Simulation summary

compound & symmetry & case & method & remark & result \\
\hline
PtNi$_6$Ge & P-6m2, no. 187 & neutral Pt-on-Ni antisite (PtNi) (site 1 of 2), 24-atom cell, μ$_i$ = μ$_i$(pure element) & HSE06 & doubtful: it includes the strain energy of another functional's geometry & formation energy 0.05 eV \\
MgCd2HgS4 & I-42m & Br substituting for S, 1 in 16 & r²SCAN & - & substitution energy 0.71 eV \\
MgPb$_7$Se$_4$S$_4$ & Cm, no. 8 & - & PET-OMAD-S (machine-learned potential) & - & bulk modulus 48 GPa \\
MgCdS$_2$ & Cm, no. 8 & (010) slab, d$_{slab}$ = 4.1 Å & LDA & doubtful: it includes the strain energy of another functional's geometry & surface energy 0.60 J/m2 \\